Within r2SCAN+D3(BJ), Be4TeO3 in P-43m (remark: doubtful: it includes the strain energy of another functional's geometry) is found to have an energy of mixing from BeTe and BeO in the F-43m structure of 774.7 meV/atom.